{"compound": "NH2-terminated α-cristobalite SiO2(101) (4.9 NH2/nm²)", "system": "band of the rock of CH3 bonded to C (mixed with the C-C stretch of CH3 bonded to C; the 2nd highest in wavenumber of 3 such; 3 modes per cell) at the reacting site after the step N-H* + Hf(NEtMe)4 → N-Hf(NEtMe)3* + HNEtMe, 1.6 nm² per periodic cell", "method": "r2SCAN+rVV10", "remark": "not checked against measurements; one of several forms of this termination; the product may have lower forms", "IR intensity per cell from the dynamic dipole normal to the surface [km/mol]": 6.6}